Computed values

NaAlAsH (space group P6₃mc, No. 186) (+2% [11-20] uniaxial strain) was studied in GW (G0W0@r²SCAN), where its calculated band gap equals 3.01 eV.